Simulation summary

We ran PET-OMAD-S (machine-learned potential) on HfIrLiSn (F-43m) and found that its shear modulus (Hill average) is 64.48 GPa, its Young's modulus (Hill average) is 168.4 GPa, its elastic constant C11 is 193.6 GPa, its elastic constant C12 is 120.3 GPa, its elastic constant C44 is 94.07 GPa and its Poisson's ratio (Hill average) is 0.306.
When RbAcSeTe (R3m) is calculated with PET-OMat-S (machine-learned potential), the shear modulus (Hill average) is 14.64 GPa, the Young's modulus (Hill average) is 36.70 GPa, the elastic constant C11 is 50.23 GPa, the elastic constant C12 is 15.11 GPa, the elastic constant C13 is 14.71 GPa and the elastic constant C33 is 36.24 GPa.
We ran MACE-MPA-0 (machine-learned potential) on Hf2PdAg (Fm-3m) and found that its shear modulus (Hill average) is 24.88 GPa, its Young's modulus (Hill average) is 69.86 GPa, its elastic constant C11 is 132.8 GPa, its elastic constant C12 is 115.2 GPa, its elastic constant C44 is 48.24 GPa and its Poisson's ratio (Hill average) is 0.404.
We ran PET-OMat-S (machine-learned potential) on NbTiMn4 (F-43m) and found that its shear modulus (Hill average) is 50.12 GPa, its Young's modulus (Hill average) is 137.1 GPa, its elastic constant C11 is 229.2 GPa, its elastic constant C12 is 143.4 GPa, its elastic constant C44 is 55.60 GPa and its Poisson's ratio (Hill average) is 0.367.
When BrCl<sub>3</sub>CsCu<sub>2</sub>Tl (P1) is calculated with PET-OMAD-S (machine-learned potential), the shear modulus (Hill average) is 3.52 GPa, the Young's modulus (Hill average) is 9.44 GPa, the highest zone-centre vibration of the computed cell is 392.5 cm⁻¹, the energy of mixing from CsTlCu2Cl4 and CsTlCu2Br4 in the I222 structure is -1.397 meV/atom, the Poisson's ratio (Hill average) is 0.343 and the longitudinal speed of sound in a polycrystal is 1.831 km/s.
When Li2Sn2BrCl5 (P1) is calculated with MACE-MPA-0 (machine-learned potential), the shear modulus (Hill average) is 5.17 GPa, the Young's modulus (Hill average) is 12.86 GPa, the Poisson's ratio (Hill average) is 0.245, the longitudinal speed of sound in a polycrystal is 2.227 km/s, the transverse speed of sound in a polycrystal is 1.294 km/s and the elastic Debye temperature is 141.8 K.
We ran PET-OMat-S (machine-learned potential) on Ag<sub>2</sub>PbSTe<sub>2</sub> (Cmc2<sub>1</sub>) and found that its shear modulus (Hill average) is 6.42 GPa, its Young's modulus (Hill average) is 18.21 GPa, its Poisson's ratio (Hill average) is 0.417, its longitudinal speed of sound in a polycrystal is 2.718 km/s, its transverse speed of sound in a polycrystal is 1.025 km/s and its elastic Debye temperature is 108.9 K.
We ran DFT (PBEsol) on K2AuSb (Cmcm) and found that its shear modulus (Hill average) is 8.77 GPa, its Young's modulus (Hill average) is 22.79 GPa, its Poisson's ratio (Hill average) is 0.300, its longitudinal speed of sound in a polycrystal is 2.471 km/s and its transverse speed of sound in a polycrystal is 1.321 km/s.
We ran DFT (PBEsol) on CdHgSSe (R3m) and found that its shear modulus (Hill average) is 15.49 GPa, its Young's modulus (Hill average) is 42.52 GPa, its elastic constant C11 is 81.54 GPa, its elastic constant C12 is 44.80 GPa, its elastic constant C13 is 40.04 GPa and its elastic constant C33 is 87.64 GPa.
We ran DFT (PBEsol) on Hg<sub>2</sub>MgTe<sub>3</sub> (Imm2) and found that its shear modulus (Hill average) is 12.89 GPa, its Young's modulus (Hill average) is 34.88 GPa, its Poisson's ratio (Hill average) is 0.353, its longitudinal speed of sound in a polycrystal is 2.941 km/s and its transverse speed of sound in a polycrystal is 1.402 km/s.
When BaCdPb (P6<sub>3</sub>/mmc) is calculated with PET-OMAD-S (machine-learned potential) (remark: doubtful: it relaxed to a cell whose proportions differ from the given one's by over 8%), the shear modulus (Hill average) is 17.25 GPa, the Young's modulus (Hill average) is 42.36 GPa, the elastic constant C11 is 70.62 GPa, the elastic constant C12 is 18.99 GPa, the elastic constant C13 is 20.14 GPa and the elastic constant C33 is 20.68 GPa.
When Ta3W2Nb (P4/mmm) is calculated with SevenNet-l3i5 (machine-learned potential), the shear modulus (Hill average) is 38.45 GPa, the Young's modulus (Hill average) is 108.8 GPa, the elastic constant C11 is 269.4 GPa, the elastic constant C12 is 188.7 GPa, the elastic constant C13 is 180.9 GPa and the elastic constant C33 is 260.1 GPa.
We ran MACE-MPA-0 (machine-learned potential) on ScZn<sub>6</sub>Zr (P-6m2) and found that its shear modulus (Hill average) is 31.25 GPa, its Young's modulus (Hill average) is 83.08 GPa, its elastic constant C11 is 110.7 GPa, its elastic constant C12 is 73.96 GPa, its elastic constant C13 is 51.71 GPa and its elastic constant C33 is 157.0 GPa.
We ran PET-OMat-S (machine-learned potential) on EuGa<sub>3</sub>La<sub>2</sub> (P4/mmm) and found that its shear modulus (Hill average) is 22.49 GPa, its Young's modulus (Hill average) is 57.88 GPa, its elastic constant C11 is 59.61 GPa, its elastic constant C12 is 35.94 GPa, its elastic constant C13 is 39.38 GPa and its elastic constant C33 is 58.48 GPa.
We ran rigid-ion Morse (force field) on Ca2CoO3 (P-3m1) and found that its shear modulus (Hill average) is 58.65 GPa, its Young's modulus (Hill average) is 152.5 GPa, its elastic constant C11 is 183.7 GPa, its elastic constant C12 is 99.60 GPa, its elastic constant C13 is 90.15 GPa and its elastic constant C33 is 219.5 GPa.
We ran SevenNet-l3i5 (machine-learned potential) on Mg<sub>2</sub>P<sub>3</sub>SbSi<sub>2</sub> (C2) and found that its shear modulus (Hill average) is 22.97 GPa, its Young's modulus (Hill average) is 61.18 GPa, its Poisson's ratio (Hill average) is 0.332, its longitudinal speed of sound in a polycrystal is 5.663 km/s, its transverse speed of sound in a polycrystal is 2.841 km/s and its elastic Debye temperature is 332.2 K.